Q: What does HSE06 give for Cd2(CN2)F2 in C2/m?
A: The calculated E_gap is 3.47 eV.

Task: estimate the r²SCAN result for Mo5B2As in I4/mcm, no. 140.
Answer: calculated E_gap 0.00 eV

Task: estimate the HSE06 result for Ca5As2OS in Cmc21, no. 36.
Answer: calculated E_gap 1.93 eV

Task: estimate the HSE06 result for C20H24Br2N8O6S2 in P-1, no. 2.
Answer: calculated E_gap 3.19 eV